DFT results

ωB97M-V//ωB97X-D3(BJ) run on gaseous NHBr, name: bromohydridonitrogen (remark: not checked against measurements; a ground state's spin is unsure) finished: adiabatic ionization energy = 10.16 eV